Computed values

| Compound | Case | Method | Remark | Result |
|---|---|---|---|---|
| gaseous PMe2(OiPr) | name: isopropoxydimethylphosphine | ωB97M-V//ωB97X-D3(BJ) | - | cation relaxation energy (E_relaxed − E_neutral geometry) -0.91 eV |
| gaseous VCl3(NiPr2) | name: trichloro(diisopropylamido)vanadium | ωB97M-V//ωB97X-D3(BJ) | spin-contaminated; the ion is at best metastable | cation relaxation energy (E_relaxed − E_neutral geometry) -0.27 eV |
| gaseous As(NHMe)3 | name: tris(methylamino)arsine | ωB97M-V//ωB97X-D3(BJ) | - | cation relaxation energy (E_relaxed − E_neutral geometry) -0.54 eV |
| gaseous Pt(CO)2(thf) | name: dicarbonyl(tetrahydrofuran)platinum | ωB97M-V//ωB97X-D3(BJ) | - | cation relaxation energy (E_relaxed − E_neutral geometry) -1.25 eV; change in anion energy upon optimization from the neutral structure to loosely bound fragments -0.69 eV |